First-principles data

At the SevenNet-l3i5+D3(BJ) (machine-learned potential) level, Ca2ZnO3 [Cmc21] shows a volume of 14.8 Å³/atom.
According to DFT (LDA), P incorporated on the In sublattice (P(In)) in chalcopyrite InAgTe2 (1/8 substitution) (remark: doubtful: it includes the strain energy of another functional's geometry) has a substitution energy of 2.17 eV.
At the DFT-r2SCAN level, a neutral Co-site vacancy (V(Co)) (site 1 of 2) in tetragonal Al5Co4Fe [#123] (40-atom supercell, elemental reference states) (remark: doubtful) shows a formation energy of 1.10 eV.
At the DFT-HSE06 level, the (001) face of orthorhombic Bi3Sr2 [#52] (9.9 Å thick) shows a work function of 3.16 eV.
According to PBEsol+DMFT, tetragonal ReMn3Sr4Si4 [#121] has a largest lasting moment of a d shell in the paramagnet of 3.331 μB and a largest instantaneous moment of a d shell of 3.517 μB.
According to OFR2, rhombohedral SnY4Mg3 [#166] has a density of states within about 0.4 eV of the Fermi level of 0.776 states/eV per atom.
According to r2SCAN+rVV10, a neutral Pd vacancy (site 1 of 3) in PdNi2Se2 [C2/m] (40-atom cell) has a density of states within about 0.4 eV of the Fermi level of 0.744 states/eV per atom.
According to DFT-HSE06, a neutral Mg-site vacancy (V(Mg)) (site 3 of 3) in monoclinic AlMg5Ca6 [#12] (periodic cell with 24 atoms) has a density of states within about 0.4 eV of the Fermi level of 0.598 states/eV per atom.
According to r2SCAN+SOC, the (110) surface of Y5RuCu4 [P4/mmm] (9.6 Å film) has a computed band gap of 0.00 eV.
According to PBEsol+DMFT, the (100) face of tetragonal NiPdPtCo [#119] (3.8 Å thick) has a largest lasting moment of a d shell in the paramagnet of 1.803 μB and a largest instantaneous moment of a d shell of 1.983 μB.
According to PET-OMAD-S (machine-learned potential), the (110) surface of Ba5Mg4Ga [P4/mmm] (8.8 Å film) has a surface energy of 0.33 J/m2.
According to DFT-PBEsol, the (110) face of tetragonal Ag5Au4 [#139] (12.2 Å thick) has a density of states within about 0.2 eV of the Fermi level of 0.302 states/eV per atom.
At the PET-OMAD-S (machine-learned potential) level, a neutral C antisite on the Ge site (C(Ge)) in rhombohedral GeSi3C [#166] (40-atom supercell, elemental reference states) shows a formation energy of 3.69 eV.
At the DFT-HSE06 level, trigonal Ag2CaSe2 [#164] shows a computed band gap of 1.50 eV.
According to WC, a neutral Pt-on-Ir antisite in Ir2RhPt [P4/mmm] (32-atom cell, from the pure elements) (remark: doubtful: it includes the strain energy of another functional's geometry) has a formation energy of -0.13 eV.
At the PBEsol0 level, Ga3AlNP3 [P3m1] shows a computed widest gap near the Fermi level of 0.911 eV and a computed gap between filled and empty levels of 0.911 eV.
At the DFT-PBEsol level, Pt incorporated on the Bi sublattice (Pt(Bi)) in rhombohedral AlBiO3 [#161] (1/8 substitution) shows a substitution energy of 4.37 eV.
At the DFT-r2SCAN level, a neutral In vacancy (4-fold site) in In2Ga4N5As [P3] (36-atom cell) shows a mean outward shift of the defect site's first shell of neighbours of 0.185 Å and a largest shift of a host atom of 0.191 Å.
According to DFT-PBEsol, the (100) face of tetragonal Ag3Hf [#129] (6.4 Å thick) has a density of states within about 0.2 eV of the Fermi level of 0.623 states/eV per atom.
At the DD-RSH-CAM level, Sb incorporated on the Ti sublattice (Sb(Ti)) in trigonal ordered Hf0.8Ti0.2S2 [#164] (1/4 substitution) (remark: doubtful) shows a net spin moment of the cell of 0.500 μB and a largest spin moment on one atom of 0.073 μB.
According to HISS, As incorporated on the P sublattice (As(P)) in orthorhombic KH2CoPO5 [#31] (1/4 substitution) has a computed widest gap near the Fermi level of 6.025 eV, a computed gap between filled and empty levels of 6.025 eV, a net spin moment of the cell of 12 μB and a largest spin moment on one atom of 2.731 μB.
At the mBEEF level, Ag substituting for In in TaNb6In [Pm-3] (1 in 4) (remark: doubtful: it includes the strain energy of another functional's geometry) shows a substitution energy of 1.19 eV.
According to r2SCAN+SOC, the (111) face of cubic Al2Rh6B [#225] (9.0 Å thick) has a work function of 4.85 eV.
At the DFT-PBEsol level, Ag incorporated on the Ge sublattice (Ag(Ge)) (site 3 of 3) in triclinic CaGe2O5 (1/8 substitution) shows a substitution energy of 7.58 eV.